Task: estimate the HSE06 result for PbTiGeO5 (space group C2/c).
Answer: calculated smallest direct gap 3.114 eV and median energy of the optical transitions 7.654 eV

Task: estimate the HSE06+D3 result for YZnPSe (space group R-3m) (on the lattice of YZnPS).
Answer: calculated smallest direct gap 1.495 eV

Q: What does HSE06 give for YSc3InN5 (space group Imm2)?
A: The calculated smallest direct gap is 1.789 eV and the median energy of the optical transitions is 6.233 eV.

Task: estimate the HSE06 result for Ga7P6Sb (space group R3m).
Answer: calculated smallest direct gap 0.681 eV

Q: What does HSE06 give for Si₃C₄ (space group C2/m) (keeping the Ge₃C₄ lattice)?
A: The calculated smallest direct gap is 2.433 eV.

Q: What does HSE06+D3(BJ) give for VOF₃ (space group Aem2)?
A: The calculated smallest direct gap is 4.667 eV.

Task: estimate the QSGW result for GaSF (space group P3m1).
Answer: calculated smallest direct gap 6.150 eV

Q: What does HSEsol give for Ag₃CuSe₂ (space group Ibam)?
A: The calculated smallest direct gap is 1.406 eV.

Task: estimate the HSE06 result for SnSi₃Se₈ (space group C2).
Answer: calculated smallest direct gap 2.678 eV

Q: What does PBEsol+D3 give for AuGaClBr₃ (space group P1)?
A: The calculated smallest direct gap is 3.050 eV.

Task: estimate the HSE06 result for C₃H₁₂AlN (space group R3m).
Answer: calculated smallest direct gap 6.815 eV

Q: What does r²SCAN give for ilmenite-type CuVO₃ (space group R3̄) (+3% [0001] uniaxial strain)?
A: The calculated smallest direct gap is 0.783 eV.

Q: What does HSE06 give for Mg2ZnAs2 (space group Ibam) (-3% uniaxial strain along [001])?
A: The calculated smallest direct gap is 0.785 eV.

Task: estimate the HSE06 result for Rb₂SiH₆ (space group Fm3̄m) ((111) biaxial strain, ε∥ = -3%, ε⊥ = 0).
Answer: calculated smallest direct gap 3.722 eV, energy relative to the unstrained cell 4.295 meV/atom and mean in-plane stress, positive in tension -1.473 GPa

Task: estimate the HSE06@PBE result for CdSn3O4 (space group P4mm) (on the lattice of MgSn3O4).
Answer: calculated smallest direct gap 1.667 eV

Q: What does LDA give for SiGe₂N₄ (space group P2₁/m)?
A: The calculated smallest direct gap is 3.075 eV.

Q: What does SCC-DFTB+LJ (tight binding) give for C₁₅H₁₀O₂ (space group P1̄)?
A: The calculated smallest direct gap is 2.295 eV.

Task: estimate the vdW-DF3-opt2 result for orthorhombic LaTaO₄ (-3% [100] uniaxial strain).
Answer: calculated smallest direct gap 3.882 eV

In experiments on CdSe (P63mc), the band gap is 1.7 eV (300 K).
Q: What does rev-vdW-DF2 give for wurtzite CdSe (space group P6₃mc)?
A: The calculated smallest direct gap is 0.443 eV.

Task: estimate the DD-RSH-CAM result for RbLi₂YCl₆ (space group R3̄) (keeping the RbLi₂BiCl₆ lattice).
Answer: calculated smallest direct gap 9.069 eV

Q: What does GW (G0W0@r2SCAN) give for W₂Mo₂SeTe₇ (space group P3m1) ([11̄00] axis strained by +2%, remaining dimensions unchanged)?
A: The calculated smallest direct gap is 0.758 eV.

Task: estimate the B3LYP result for PbHg₂S₂Se (space group C2).
Answer: calculated smallest direct gap 2.620 eV

Q: What does PBE0 give for In₅P₄Sb (space group I4̄m2)?
A: The calculated smallest direct gap is 1.300 eV.

Q: What does mBJ give for CdZnTe2 (space group Pna21) (-1.2% uniaxial strain along [001])?
A: The calculated smallest direct gap is 2.113 eV.

Task: estimate the HSE06+D3(BJ) result for Y₂CAt₂ (space group P3̄m1) (keeping the In₂CAt₂ lattice).
Answer: calculated smallest direct gap 1.415 eV

Q: What does HSE06 give for Cd₃Hg₂SSe₄ (space group R3m)?
A: The calculated smallest direct gap is 0.585 eV.

Task: estimate the LC-ωPBE result for InAl₃SbAs₃ (space group P1).
Answer: calculated smallest direct gap 5.729 eV

Q: What does HSE06 give for CaBNO₅ (space group P3₁21)?
A: The calculated smallest direct gap is 5.252 eV.

Q: What does evGW0@r2SCAN give for CdIn2SiO6 (space group R3) (+4.5% uniaxial strain along [0001], other dimensions held)?
A: The calculated smallest direct gap is 2.614 eV.

Measurements on unstrained LiNbO3 (R3c) find a smallest direct gap of 3.9 eV (single crystal, 298 K, direct transition).
Q: What does AM05 give for ilmenite-type LiNbO₃ (space group R3̄) ([11̄00] axis strained by +2.25%, remaining dimensions unchanged)?
A: The calculated smallest direct gap is 3.904 eV.

Q: What does HISS give for LiYRhSb (space group F4̄3m)?
A: The calculated smallest direct gap is 1.330 eV and the hole mass (harmonic mean over directions) is 0.213 m_e.

Task: estimate the HSE06 result for Rb₂ZnGeSe₄ (space group P4/nbm).
Answer: calculated smallest direct gap 2.506 eV